First-principles data

Calculations on a (111)-stacked superlattice of perovskite-structured SrTiO3 and BaTiO3 (2 and 2 cation planes in turn, stress-free, space group Cm, pseudocubic axes a ≤ b ≤ c, single domain at 0 K and fixed strain) with PBEsol (remark: the same calculation in r2SCAN+rVV10 missed its lab check; the cell is polar, so this may be a frozen ferroelectric's response; omits the quantum motion that keeps real SrTiO3 non-polar) yield an average total (electronic + ionic) dielectric constant of 113, a total (electronic + ionic) out-of-plane dielectric constant of 120, an εs along a of 127, a static dielectric tensor component εbb of 119 and a static εr along c of 92.3.

With r2SCAN, we obtain for ZrO2 (polar orthorhombic, No. 29) doped with La on 12.5% of cation sites and F on 6.25% of anion sites (stress-free, one quasi-random Zr28La4O60F4 cell) a one third of the trace of the static dielectric tensor at fixed strain of 26.4, a static dielectric constant along the long a axis at fixed strain of 22.6, a static dielectric tensor component ε22 at constant strain of 27.5 and a static dielectric constant along the polar c axis at fixed strain of 29.0.